{"compound": "MnCo₆Al₅", "space_group": "Cmmm, no. 65", "method": "r2SCAN+DMFT at 600 K with a fixed double counting, paramagnetic, with an assumed rate for phonons", "DMFT resistivity at 600 K [μΩ·cm]": 158}
{"compound": "Fe₃Ni₅", "space_group": "Cmmm, no. 65", "method": "r2SCAN+DMFT at 600 K with a fixed double counting, paramagnetic, with an assumed rate for phonons", "DMFT resistivity at 600 K [μΩ·cm]": 86, "Seebeck coefficient S at T = 600 K from dynamical mean-field theory [μV K⁻¹]": 9.5}
{"compound": "MnCo₂Al₄", "space_group": "P4/mmm, no. 123", "method": "r2SCAN+DMFT at 600 K with a fixed double counting, paramagnetic, with an assumed rate for phonons", "DMFT resistivity at 600 K [μΩ·cm]": 117}
{"compound": "Mn₃CoSi", "space_group": "P2₁3, no. 198", "method": "r2SCAN+DMFT at 600 K with a fixed double counting, paramagnetic, with an assumed rate for phonons", "DMFT resistivity at 600 K [μΩ·cm]": 154, "thermopower S (DMFT, PM phase, 600 K) [μV K⁻¹]": -2}
{"compound": "KMnTe₂", "space_group": "I4̄m2, no. 119", "method": "r2SCAN+DMFT at 600 K with a fixed double counting, paramagnetic, with an assumed rate for phonons", "DMFT resistivity at 600 K [μΩ·cm]": 365, "Seebeck coefficient S at T = 600 K from dynamical mean-field theory [μV K⁻¹]": 17.5}
{"compound": "Fe10GaB3", "space_group": "Fm-3m", "method": "r2SCAN+DMFT at 600 K with a fixed double counting, paramagnetic, with an assumed rate for phonons", "DMFT resistivity at 600 K [μΩ·cm]": 92}
{"compound": "FeCo5Ga2", "space_group": "R-3m", "system": "double counting: fixed, bands: r2scan, kelvin: 600", "method": "r2SCAN+DMFT at 600 K with a fixed double counting, paramagnetic, with an assumed rate for phonons", "DMFT resistivity at 600 K [μΩ·cm]": 173, "Seebeck coefficient S at T = 600 K from dynamical mean-field theory [μV K⁻¹]": -15.2}
{"compound": "Fe₈In₂Sn", "space_group": "C2/m, no. 12", "method": "r2SCAN+DMFT at 600 K with a fixed double counting, paramagnetic, with an assumed rate for phonons", "DMFT resistivity at 600 K [μΩ·cm]": 162, "thermopower S (DMFT, PM phase, 600 K) [μV K⁻¹]": -2}
{"compound": "Heusler Co₂ZrSn", "space_group": "Fm3̄m, no. 225", "method": "r2SCAN+DMFT at 600 K with a fixed double counting, paramagnetic, with an assumed rate for phonons", "DMFT resistivity at 600 K [μΩ·cm]": 183}
{"compound": "Zr₃Ti₂Ga₃", "space_group": "P6₃/mcm, no. 193", "method": "r2SCAN+DMFT at 600 K with a fixed double counting, paramagnetic, with an assumed rate for phonons", "remark": "with mostly assumed scattering", "DMFT resistivity at 600 K [μΩ·cm]": 113, "Seebeck coefficient S at T = 600 K from dynamical mean-field theory [μV K⁻¹]": 7.2}
{"compound": "α-Fe₆Ga₅", "method": "r2SCAN+DMFT at 600 K with a fixed double counting, paramagnetic, with an assumed rate for phonons", "DMFT resistivity at 600 K [μΩ·cm]": 172, "Seebeck coefficient S at T = 600 K from dynamical mean-field theory [μV K⁻¹]": -4.6}
{"compound": "Gd₂Fe₁₇C₃", "space_group": "R3̄m, no. 166", "method": "r2SCAN+DMFT at 600 K with a fixed double counting, paramagnetic, with an assumed rate for phonons", "DMFT resistivity at 600 K [μΩ·cm]": 105, "thermopower S (DMFT, PM phase, 600 K) [μV K⁻¹]": -1}
{"compound": "Zr₂Co₁₂P₇", "space_group": "P6̄, no. 174", "method": "r2SCAN+DMFT at 600 K with a fixed double counting, paramagnetic, with an assumed rate for phonons", "DMFT resistivity at 600 K [μΩ·cm]": 221}
{"compound": "inverse Heusler Fe₂CoAl", "system": "double counting: fixed, bands: r2scan, kelvin: 600", "method": "r2SCAN+DMFT at 600 K with a fixed double counting, paramagnetic, with an assumed rate for phonons", "DMFT resistivity at 600 K [μΩ·cm]": 201.8, "thermopower S (DMFT, PM phase, 600 K) [μV K⁻¹]": -17}
{"compound": "FeCo₂Ni₈", "space_group": "C2/m, no. 12", "system": "double counting: fixed, bands: r2scan, kelvin: 600", "method": "r2SCAN+DMFT at 600 K with a fixed double counting, paramagnetic, with an assumed rate for phonons", "DMFT resistivity at 600 K [μΩ·cm]": 52.9, "thermopower S (DMFT, PM phase, 600 K) [μV K⁻¹]": 16}
{"compound": "Co2MnSn", "space_group": "Fm-3m", "method": "r2SCAN+DMFT at 600 K with a fixed double counting, paramagnetic, with an assumed rate for phonons", "DMFT resistivity at 600 K [μΩ·cm]": 176}